First-principles data

An O atom (bonded to 3 Ga; 2.45 Å from the defect) at an O vacancy (charge +2; the missing O was bonded to 3 Ga and 1 Zn; nearest metals Ga at 2.1 Å, Zn at 2.3 Å, Ga at 2.4 Å, Ga at 2.4 Å and Ga at 3.1 Å) in amorphous InGaZnO₄ with a low mass density of 5.53 g cm⁻³ was studied in r²SCAN (remark: not checked against measurements; a learned potential made the glass; without the cell's charged background, about 0.2 eV higher per unit of positive charge; with the core hole its sign may differ), where its O 1s binding energy shift in the initial-state approximation, relative to the O mean in the pristine film equals 0.73 eV and its initial-state ΔBE(O 1s) vs. the same atom without the defect equals 0.56 eV.